Task: estimate the DFT (r2SCAN) result for FeCo4Al (C2/m).
Answer: resistivity times mean free path along worst axis 13.2 ×10⁻¹⁶ Ω m² and spin polarisation of current 76 %

Task: estimate the DFT (r2SCAN) result for Cu3MnZr4 (P4/mmm, #123).
Answer: computed band gap 0.00 eV

Q: What does DFT (r2SCAN) give for Co2Y2GeC (Immm, #71)?
A: The field gradient Vzz (Ge) is -13.2 ×10²¹ V/m², the field gradient's asymmetry (Ge) is 0.67, the quadrupole coupling size (Ge) is 62.4 MHz, the highest NQR line (Ge) is 10.0 MHz, the field gradient Vzz (C) is -2.61 ×10²¹ V/m² and the field gradient's asymmetry (C) is 0.29.

Task: estimate the hybrid DFT (HSE06) result for HfPbNa2Te4 (P2/m, #10).
Answer: computed band gap 0.74 eV